HfO2(001) (monoclinic, clean surface), C atom (bonded to 3 H and C; one of 3 alike) of intact adsorbed GaEt3, adsorbate coverage of 0.95 per nm²
functional: PBEsol ΔSCF on r2SCAN+rVV10 geometries
remark: its lab check passed, but had no case like this; the surface is metastable, as it has a lower form
EB(C 1s) (adsorbate-free surface E_vac = 0, calibrated to one experimental line): 289.78 eV

α-cristobalite SiO2(101) with single silanols (one OH per surface Si) at 4.9 per nm², reaction O-Ni(iPr-amd)* + N2H4 → O-Ni(NHNH2)* + HiPr-amd (co-reactant's ligand exchange; following O-H* + Ni(iPr-amd)2 → O-Ni(iPr-amd)* + HiPr-amd; the grafted Ni is bonded to one O and one OH of the surface; iPr-amd = N,N'-diisopropylacetamidinato), A = 1.63 nm² per surface cell
functional: transition-state theory on RPBE//r2SCAN+rVV10
remark: r2SCAN+rVV10 missed its lab check on barriers; a higher saddle may lie on the way; a spin crossing wasn't calculated; the products lie above the transition state; the reference surface isn't in its lowest form; the reference surface relaxed to a lower form; the surface rearranged as it relaxed
decadic logarithm of the rate per available site in 1/s, from the gas phase over the barrier, at 1 Torr and 100 °C: 4.2
decadic logarithm of the rate per available site in 1/s, from the gas phase over the barrier, at 1 Torr and 200 °C: 3.5
decadic logarithm of the rate per available site in 1/s, from the gas phase over the barrier, at 1 Torr and 300 °C: 3.1
decadic logarithm of the rate per available site in 1/s, from the gas phase over the barrier, at 1 Torr and 400 °C: 2.8
log10 of the rate constant in s⁻¹ from the adsorbed state at 100 °C: 7.0
log10 of the rate constant in s⁻¹ from the adsorbed state at 200 °C: 8.3

Ir (iridium) [Fm-3m, No. 225], brittle cleavage along a (111) sheet of Bi solutes occupying Ir lattice sites, bismuth sheet concentration 3.91/nm², equivalent to 1 in every 4 primitive planar cells, neutral supercell, split at an interlayer distance of 2.22 Å
functional: RPBE on rescaled r2SCAN geometries
remark: the same calculation in r2SCAN missed its lab check
change in relaxed cleavage energy per bismuth atom (energy of segregation from the crystal to the cleaved surface, negative means embrittlement): -3.41 eV
relative change in relaxed cleavage energy compared with the pristine crystal: -50.3 %

N at the Rh(111)/TiN(001) coincidence interface, Γ = 1/1.00 atoms/nm², 16:11 interface supercell, twisted by 4.3°, TiN lattice strained 2.4% and -0.8%
functional: RPBE
remark: not checked against measurements; an idealized interface, with no sites tried inside the TiN
solute binding energy at the most stable site relative to an interstitial site in bulk Rh, negative if bound: -1.15 eV

NiSi (nickel monosilicide) [Pnma, No. 62], Rh_i diffusion, short axis b, intermediate axis a, long axis c
functional: PBEsol on r2SCAN geometries
remark: not checked against measurements
energy barrier for migration parallel to [010]: 2.76 eV
Em in the (001) plane: 3.26 eV
upper bound on the 3D migration barrier: 3.26 eV
formation energy of the highest transition state for Rh migration, referenced to bulk Rh: 2.98 eV
ΔE (true interstitial − most stable form, on a host atom's site): 1.71 eV
diffusion barrier between interstitial sites, excluding paths that rest on a host atom's site: 1.51 eV

dimerized Si(100)-(2×1) with one terminal Si-Cl bond per dimer atom, etch step Cl(g) → Cl (on the site's own Si and its neighbour Si), with the surface's Si-Si (the named bond) parted (the first reaction of Cl• near the Si-Si dimer bond of (*Si)2(*SiCl)SiCl; doped with As; As in place of a subsurface Si, two bonds from the site), simulation cell of 1.18 nm²
functional: HSE06-D3(BJ)//r2SCAN+rVV10
remark: a state is metallic, and so sensitive to the k-mesh; its electronic state is in doubt; its k-points omit Γ, so the gap may be too wide
calculated thin-slab bandgap (before the etch step, surface states included): 0.00 eV

amorphous InGaZnO_x (In/Ga/Zn molar ratio 1/1/2), Zn atom (bonded to 5 O; 2.77 Å from the defect) at interstitial H (charge -1; as a hydroxyl; nearest metals Zn at 2.5 Å, Ga at 2.5 Å, Zn at 2.6 Å, Ga at 2.7 Å and Zn at 2.8 Å)
functional: r2SCAN
remark: such values missed their lab check; a learned potential made the glass; metals trap two of the electrons, and in HSE06 such forms are almost never as stable as charge +1; includes a lasting rearrangement of the glass
zinc-67 quadrupolar coupling C_Q: 22.1 MHz
η (EFG): 0.64

Si0.5Ge0.5(100)-(2×1) surface, each dimer atom capped by one Cl, etch step (*Ge)2(*GeCl)SiCl + Cl(g) → (*Ge)2SiCl2 + *GeCl• (Cl• breaking the Si-Ge dimer bond, from the Si side), 1.22 nm² cell, Si site starting with one 2.04 Å bond to Cl and 2.38, 2.39 and 2.46 Å bonds to Ge
functional: HSE06-D3(BJ)//r2SCAN+rVV10 with a ωB97M-V cluster correction
remark: r2SCAN+rVV10 missed its lab check on barriers; its electronic state is in doubt; one random arrangement of the alloy; semilocal DFT tends to lower or remove radicals' barriers
reverse barrier: 0.62 eV

wurtzite GaN [P63mc], Mn on Ga's site next to a vacancy of Ga, charge -3, spin 2, about Cs symmetry, nucleus: Ga with 4 N at 1.85 to 1.99 Å, 3.11 Å from the atom with the most spin, mean of 2 alike
functional: HSE06
remark: may be spin-contaminated; the isotropic part lacks core polarization
gallium-69 contact hyperfine constant: 11.1 MHz
dipolar hyperfine coupling T(⁶⁹Ga) (A∥ = A_iso + 2T): 0.79 MHz

wurtzite Al0.75Sc0.25N with Hf on 6.25% of the cation sites and compensating vacancies on 2.08% of the cation sites, (0001) film at -3% biaxial strain, one quasi-random Al32Sc12Hf3N48 cell, lowest unconstrained path found for polarization reversal in 48 formula units
functional: HSE06 on r2SCAN+rVV10 geometries
calculated energy gap (at the transition state): 3.6 eV

Ge(100)-(2×1), with one H on each dimer atom, etch step (*Ge)2(*GeH)Ge(OH) + H2O(g) → (*Ge)2Ge(OH)2 + *GeH2 (H2O breaking the Ge-Ge dimer bond), 1.28 nm² cell
functional: RPBE//r2SCAN+rVV10
remark: r2SCAN+rVV10 missed its lab check on barriers
Ea (from the adsorbed state): 1.24 eV
barrier height relative to the separated reactants: 1.16 eV
reverse barrier: 0.83 eV

substitutional beryllium on an tungsten site in a-W2C, avg. over sites
functional: PBEsol on r2SCAN geometries
remark: not checked against measurements; a learned potential made the glass
substitutional formation energy referenced to bulk Be and bulk W: 0.24 eV